bare Co(0001), reaction Mo(MeCp)(CO)2(NO) → Mo(MeCp)(CO)(NO)* + CO* (Mo(MeCp)(CO)2(NO) = dicarbonyl(methylcyclopentadienyl)(nitrosyl)molybdenum), 0.84 nm² cell | RPBE//r2SCAN+rVV10 (remark: not checked against measurements) | energy change of reaction from isolated reactants to adsorbed products: -0.60 eV
Hf_ad on free-standing ML 2H-WS2 | HSE06 hybrid DFT (remark: the same atoms are lower as another defect; not checked against measurements) | neutral formation energy referenced to hcp Hf: 4.68 eV
Ti(C2H5)CpCl2 adsorbed on Al-terminated Al3Ti(110) | r2SCAN+rVV10//rev-vdW-DF2 (remark: the same calculation in rev-vdW-DF2 missed its lab check; a bond is so stretched that an adsorbate may be little more than its pieces) | ΔE_f [Ti(s), CH4(g), HCl(g), H2(g) reference]: 3.22 eV
rhombohedral BaTiO3 (R3m), Sr on Ti's site | DD-RSH-CAM | nearest-neighbor Sr-O distance (charge state 0): 2.22 Å | off-center displacement of Sr (charge state 0): 0.12 Å | nearest-neighbor Sr-O distance (charge state -1): 2.30 Å | off-center displacement of Sr (charge state -1): 0.12 Å | nearest-neighbor Sr-O distance (charge state -2): 2.30 Å | off-center displacement of Sr (charge state -2): 0.15 Å
gaseous Si(iPr)4, name: tetraisopropylsilane | ωB97X-D3(BJ) | ZPE correction: 10.344 eV
the reactant complex of the gas-phase ligand exchange MoO2Br2 + AlH(CH3)2 → MoH(O)2Br + Al(CH3)2Br, singlet | ωB97M-V//ωB97X-D3(BJ) (remark: not checked against measurements) | enthalpy change from the free reactants at 298 K: -77.7 kJ mol⁻¹
clean anatase TiO2(101), etch step CH3Cl(g) → CH3 (on 1 O) + Cl (on 1 Ti) (CH3Cl breaking its C-Cl bond), simulation cell with a 1.16 nm² cross-section parallel to the surface | transition-state theory on HSE06-D3(BJ)//r2SCAN+rVV10 (remark: not checked against measurements) | log10(rate/s⁻¹) per free site, from the gas at 1 Torr and 25 °C: -17.3 | log10(rate/s⁻¹) per free site, from the gas at 1 Torr and 250 °C: -9.1 | log10(rate/s⁻¹) per free site, from the gas at 1 Torr and 600 °C: -4.6 | log10(k/s⁻¹) from the adsorbed state at 25 °C: -17.0 | log10(k/s⁻¹) from the adsorbed state at 250 °C: -4.6 | log10(k/s⁻¹) from the adsorbed state at 600 °C: 2.0
adsorbate-free GaP(001) in the 2×4 mixed-dimer structure, reaction GaCH3(g) → GaCH3* (adsorption of a growth species), cell cross-section 2.36 nm² parallel to the surface | ωB97M-V//r2SCAN+rVV10 (remark: not checked against measurements; a bond of the slab itself opens) | energy of adsorption (negative when energetically favourable): -1.84 eV
vacant O site near the boundary between HfO2/SiO2 and a Si0.75Ge0.25(001) layer constrained to the in-plane Si lattice constant, 0.3 Å into the Si0.75Ge0.25 from interface 1, the upper (001) face of Si0.75Ge0.25 against SiO2, total charge 0, reaction: Si-Si + HF → Si-F + H-Si | HISS (remark: one path at one site in one model; not checked against measurements) | forward activation energy: 1.41 eV | reverse reaction barrier: 1.91 eV | reaction energy: -0.50 eV
gaseous germanium tetrafluoride (GeF4), Ge atom (bonded to 4 F), isolated molecule | HSE06 ΔSCF on r2SCAN+rVV10 geometries (remark: a 3p hole stands in for the 3d one) | Ge 3d5/2 photoelectron peak position on a vacuum-referenced binding-energy scale calibrated with one experimental line: 41.25 eV | Ge 3d5/2 chemical shift referenced to the germanium atom bonded to 4 H in the free GeH4 molecule: 4.40 eV
Ge vacancy near the pseudomorphic Si0.75Ge0.25/Si(001) interface, in the Si0.75Ge0.25, 4.9 Å away from interface 1, site bonded to 1 germanium and 3 silicon atoms | HSE06 hybrid DFT (remark: one site in one model) | net spin magnetic moment in charge state +2: 0.00 μB | min. Si-Ge distance across vacancy (charge state +2): 3.63 Å
MoS2 monolayer, recoil ejection of S from the surface, 1.40 nm² slab at 0 K, outermost S launched along the outward normal, 3 bonds to substrate Mo | RPBE on r2SCAN geometries (remark: not checked against measurements) | energy to remove a neutral S atom to infinity without relaxation: 5.38 eV
gas-phase dissociative electron attachment e⁻ + TeMe(CF3) → TeMe + CF3⁻ | CCSD(T)//ωB97X-D3(BJ) (remark: not checked against measurements) | minimum energy thermochemically required for the reaction at 0 K: 0.47 eV
reaction Ti(CH3)CpCl2* → TiCpCl2* + CH3* on Al-terminated γ-TiAl(110) | RPBE//rev-vdW-DF2 (remark: this method puts whole depositions too far uphill; may include the slab's own magnetism) | reaction energy with each species adsorbed separately: -0.92 eV
kotulskite (palladium monotelluride), r2SCAN-optimized geometry | DFT (PBEsol) | Fermi velocity averaged over the Fermi surface: 7.24 ×10⁵ m/s
CH3C(C)CHC(C)CH(ads) → CH3C(C)CHC(C)C(ads) + H(ads) on the Ru(0001) surface | RPBE//rev-vdW-DF2 | activation energy from the adsorbed reactant: 0.61 eV
amorphous SiO2 with 4.1 OH per nm², inhibitor layer of methoxytrimethylsilane (bound by SiMe3(OMe) + H* → SiC3H9* + CH4O), 1.45 nm² cell | r2SCAN+rVV10 (remark: this method missed its lab check on layers' densities and losses; one patch of a glass that a learned potential made; the slab has a lower form; this layer may not form) | differential adsorption reaction energy per molecule, 0 → 0.7 molecules/nm² (negative = exothermic): -0.49 eV | differential adsorption reaction energy per molecule, 0.7 → 1.4 molecules/nm² (negative = exothermic): -0.47 eV | differential adsorption reaction energy per molecule, 1.4 → 2.1 molecules/nm² (negative = exothermic): -0.24 eV | differential adsorption reaction energy per molecule, 2.1 → 2.8 molecules/nm² (negative = exothermic): -0.09 eV | differential adsorption reaction energy per molecule, 2.8 → 3.4 molecules/nm² (negative = exothermic): 0.27 eV
the reaction SiHI3* → SiHI2* + I* on Si-terminated C49-TiSi2(021) (axes a < c < b) | rev-vdW-DF2 (remark: not checked against measurements; the surface itself rearranges) | reaction energy with each species adsorbed separately: -1.75 eV
gas-phase ligand exchange Ir(acac)(CO)2 + AlH3 → IrH(CO)2 + AlH2(acac), acac: acetylacetonate | r2SCAN-D4//ωB97X-D3(BJ) (remark: not checked against measurements) | molar reaction enthalpy Δ_rH at T = 298 K: -71.8 kJ mol⁻¹
Ge–O bond cleavage in Ge(OH)3-OGe(OH)3 (a cluster model of GeO2) by HBr in aqueous solution, extra explicit H2O: 3, etchant: 1 mol/L, preassociated, mechanism: associative | r2SCAN-D4/SMD//B3LYP-D4 (remark: this method missed its lab check) | Gibbs energy of activation at 25 °C taken as the largest increase from the reactants or any preceding minimum: 40.0 kJ mol⁻¹ | per-bond log10 TST rate (rate in s⁻¹) for 1 M preassociated etchant at T = 25 °C: 5.8
tetragonal HfO2:Ce (P42/nmc, Ce at 12.5% of cations), polar-phase (001) in-plane lattice, ε_∥ = +2%, this phase in its lowest-energy epitaxial orientation, single quasirandom Hf28Ce4O64 supercell | r2SCAN meta-GGA (remark: the same calculation in r2SCAN+rVV10 missed its lab check; the tetragonal cell is distorted, and is tetragonal only on average) | one third of the trace of the static dielectric tensor at fixed strain: 19.3 | zero-frequency out-of-plane permittivity, strain-clamped, with in-plane fourfold axis: 21.0 | lowest eigenvalue of the clamped static dielectric tensor: 15.0 | intermediate principal static dielectric constant at constant strain: 20.8 | largest principal low-frequency dielectric constant, clamped (fixed strain): 22.2
interstitial molecular O2 in amorphous In-Ga-Zn-O with In:Ga:Zn of 2:1:1, average over sites adjacent to voids | r2SCAN meta-GGA (remark: a learned potential made the glass; not checked against measurements, and a related check on crystals missed) | (2−/0) thermodynamic transition level below the conduction band edge: 0.38 eV | (1−/0) thermodynamic transition level below the conduction band edge: 0.40 eV | (2−/1−) thermodynamic transition level below the conduction band edge: 0.36 eV
amorphous 1:3:2 indium-gallium-zinc oxide, O atom (neighbours Ga at 1.79 Å (which has 4 O), Ga at 1.83 Å (3 O), Zn at 2.46 Å (5 O); 3.4 Å from the defect) at an O vacancy (charge +1; the missing O was bonded to 2 Ga and 1 Zn; nearest metals Ga at 1.8 Å, Ga at 1.9 Å, Zn at 2.7 Å, Ga at 3.5 Å and Zn at 3.6 Å) | LAK on r2SCAN geometries (remark: not checked against measurements; a learned potential made the glass; this form is never the stable one in HSE06) | ¹⁷O isotropic hfcc: -21.8 MHz | ¹⁷O hyperfine tensor eigenvalue closest to zero: -9.8 MHz | principal value of A(¹⁷O) with the second-largest magnitude: -10.3 MHz | ¹⁷O hyperfine principal value (largest in magnitude): -45.3 MHz
F-covered bixbyite Y2O3(111) with 3.1 F atoms per nm², reaction Y* + 3 F* + 3 Hhfac(g) → Y vacancy + Y(hfac)3(g) + 3 HF(g) at a top Y atom (originally bonded to 3 O and 3 F), simulation cell with a 1.94 nm² cross-section parallel to the surface | rev-vdW-DF2//r2SCAN+rVV10 (remark: r2SCAN+rVV10 missed its lab check on which materials etch) | ΔE_overall per atom removed: 6.31 eV
gaseous ReH4, name: rhenium tetrahydride | ωB97M-V without VV10//ωB97X-D3(BJ) (remark: not checked against measurements) | mean static electronic polarizability volume α′: 6.96 Å^3
amorphous InGaZnO4 with a low mass density of 4.75 g cm⁻³, O atom (bonded to 1 Ga and 2 Zn; to 2 Ga and 2 Zn without the defect; 2.74 Å from the defect) at an O vacancy holding two H (charge +2; as one H on metal and a hydroxyl; the missing O was bonded to 1 In, 1 Ga and 1 Zn; nearest metals Ga at 1.8 Å, In at 2.1 Å, Zn at 2.6 Å, Ga at 3.1 Å and Zn at 3.8 Å) | LAK on r2SCAN geometries (remark: such values missed their lab check; a learned potential made the glass) | ¹⁷O QCC (C_Q): 3.70 MHz
clean (100)-oriented TiN surface, reaction [C5H4N]* + RuCp2 → C5H5* + [C5H4N]Ru(C5H5)* (RuCp2 = bis(cyclopentadienyl)ruthenium) at a full inhibitor layer of pyridine (bound by pyridine → C5H4N* + ½ H2; 4.5 per nm²), less one molecule per cell,, cell footprint 1.78 nm² | r2SCAN+rVV10 (remark: not checked against measurements; a structure isn't fully relaxed; from a constrained structure, not a true saddle) | transition-state energy relative to the separated reactants: 6.09 eV | activation energy E_a referenced to the adsorbed state: 6.69 eV
H-passivated Si(100)-(2×1), each dimer atom bonded to one H, reaction Si-H* + Sn(NMe2)4 → Si-Sn(NMe2)3* + HNMe2 (ligand exchange on a hydrogen-ended surface), cell cross-section 1.18 nm² parallel to the surface | HSE06-D3(BJ)//r2SCAN+rVV10 with a ωB97M-V cluster correction (remark: not checked against measurements) | E_a (relative to the adsorbed state): 0.75 eV | transition-state energy relative to the separated reactants: -0.02 eV | reverse barrier from the adsorbed products: 1.36 eV | overall reaction barrier, maximum energy rise from any state to a subsequent state, including product desorption: 0.75 eV
interstitial nitrogen atom in a metal–insulator–metal structure of orthorhombic Hf0.5Zr0.5O2 and W(001) electrodes, distance to the outermost electrode plane 1.5 Å, interface 1, sheet density 7.5×10¹³ cm⁻² | LAK (remark: one site in one model) | ΔN_Bader of the electrode due to the defect (positive for electrons gained): -1.34 | QTAIM atomic charge of N: -1.70 e
bare α-Al2O3(0001), ordered monolayer of the amine C4H11N (R-NH2 → RNH2*, R = butyl), 2.56 molecules per nm², 1 per cell | r2SCAN+rVV10 on rev-vdW-DF2 geometries (remark: not checked against measurements) | ΔE_rxn per molecule (vs uncoated surface + gas, negative if favourable): -2.39 eV
HF + SiH(OH)(PH2)(SiH3) → SiF(OH)(PH2)(SiH3) + H2 (in water), 1 M undissociated species in pure water, implicit solvent only | ωB97M-V/SMD//B3LYP-D4 (remark: checked against only a few measurements; the continuum hydrates HF too weakly) | ΔG of reaction (25 °C): -114.3 kJ mol⁻¹ | electronic energy difference ΔE_el (products minus reactants): -110.0 kJ mol⁻¹
YNiGe (Pnma), r2SCAN structure, axes b < a < c | r2SCAN with spin–orbit coupling | Fermi velocity averaged over the Fermi surface: 4.16 ×10⁵ m/s